According to r2SCAN, a Zn atom (bonded to 4 O at 1.92 to 2.14 Å) in low-density amorphous InGaZnO4 (4.75 g/cm³) (undefected host, quenched structure no. 5) (remark: such values missed their lab check; a learned potential made the glass) has a quadrupole coupling C_Q of ⁶⁷Zn of 23.0 MHz and a field-gradient asymmetry η of 0.24.